Computed values

HSE06 on r2SCAN geometries run on melt-quenched amorphous InGaZnO4 (quench rate 3 K/ps), O atom (bonded to 2 Ga and 1 Zn; to 2 In, 1 Ga and 1 Zn without the defect; 1.83 Å from the defect) at an O vacancy holding one H (charge -1; as H on metal; the missing O was bonded to 1 In, 1 Ga and 2 Zn; nearest metals Zn at 1.6 Å, Zn at 1.9 Å, Ga at 2.2 Å, In at 2.6 Å and Ga at 3.0 Å) (remark: such values missed their lab check; a learned potential made the glass; metals trap two of the electrons, and in HSE06 such forms are almost never as stable as charge +1; the sign means little, as η is near 1) finished: ¹⁷O quadrupolar coupling constant C_Q = 3.15 MHz